When a Ga atom (neighbours O at 1.89, 1.94, 1.97 and 1.97 Å; H at 1.69 Å; nearest metal In at 3.00 Å; 1.69 Å from the defect) at an O vacancy holding one H (charge +1; as H on metal; the missing O was bonded to 2 In, 1 Ga and 1 Zn; nearest metals Ga at 2.0 Å, In at 2.3 Å, Zn at 2.3 Å, In at 2.4 Å and Zn at 3.3 Å) in amorphous InGaZnO4 (a-InGaZnO4) is calculated with LAK ΔSCF on r2SCAN geometries (remark: not checked against measurements; a learned potential made the glass; without the cell's charged background, about 0.2 eV higher per unit of positive charge), the Ga 2p BE shift vs. mean Ga BE of the defect-free film is 0.50 eV.
When a Ga atom (with a share of the trapped electrons; neighbours O at 1.88, 1.91 and 1.95 Å; nearest metal Ga at 2.51 Å; 3.58 Å from the defect) at interstitial H (charge -1; as a hydroxyl; nearest metals Ga at 2.4 Å, Ga at 2.6 Å, Ga at 2.7 Å, Ga at 2.8 Å and Ga at 2.9 Å) in amorphous Ga2O3 is calculated with LAK ΔSCF on r2SCAN geometries (remark: not checked against measurements; a learned potential made the glass; metals trap two of the electrons, and in HSE06 such forms are almost never as stable as charge +1; includes a lasting rearrangement of the glass; without the cell's charged background, about 0.2 eV higher per unit of positive charge), the Ga 2p BE shift vs. mean Ga BE of the defect-free film is -0.24 eV.
When a Ga atom (neighbours O at 1.83, 1.84, 1.88 and 1.91 Å; nearest metal Ga at 2.83 Å; 2.77 Å from the defect) at interstitial H (charge +1; as a hydroxyl; nearest metals Ga at 2.4 Å, Ga at 2.5 Å, In at 2.5 Å, Ga at 2.8 Å and Ga at 2.9 Å) in a-In-Ga-O (cation ratio In:Ga = 1:5) is calculated with r2SCAN ΔSCF (remark: not checked against measurements; a learned potential made the glass; without the cell's charged background, about 0.2 eV higher per unit of positive charge), the Ga 2p BE shift vs. mean Ga BE of the defect-free film is 0.09 eV.
When the complex formed by a vacancy on the N sublattice and substitutional B on the Ga site in gallium nitride GaN (charge +3, atom: Ga with 3 N at 1.86 to 1.87 Å, 2.3 Å from the defect) is calculated with HSE06 ΔSCF on r2SCAN geometries (remark: such values missed their lab check, which had only other elements), the change in gallium 2p binding energy from its perfect-crystal value is 2.02 eV.
We ran r2SCAN ΔSCF on a Ga atom (neighbours O at 1.80, 1.84, 1.86 and 1.89 Å; nearest metal Ga at 2.84 Å) in amorphous In-Ga-Zn-O (In:Ga:Zn = 1:3:2) (non-defective cell, melt-quench realization 3) (remark: not checked against measurements; a learned potential made the glass) and found that its Ga 2p BE shift vs. mean Ga BE of the defect-free film is 0.13 eV.
When a Ga atom (neighbours O at 1.78, 1.79 and 1.82 Å; H at 1.71 Å; nearest metal In at 3.14 Å; 1.71 Å from the defect) at an O vacancy holding one H (charge +1; as H on metal; the missing O was bonded to 3 In and 1 Ga; nearest metals In at 2.0 Å, Ga at 2.0 Å, In at 2.7 Å, In at 3.3 Å and Ga at 3.6 Å) in amorphous In-Ga-Zn-O (In:Ga:Zn = 2:1:1) is calculated with r2SCAN ΔSCF (remark: not checked against measurements; a learned potential made the glass; without the cell's charged background, about 0.2 eV higher per unit of positive charge), the Ga 2p BE shift vs. mean Ga BE of the defect-free film is -0.08 eV.